Simulation summary

With r2SCAN+U, we obtain for Cs₃Tl₂NpCl₉ in P3̄m1, no. 164 a calculated band gap of 1.10 eV.